Cs2K2Na3LiTe4 (Fmm2) by vdW-DF2 => enthalpy of mixing ΔH_mix from the P4mm end members CsKNa2Te2 and CsKLi2Te2 7.566 meV per atom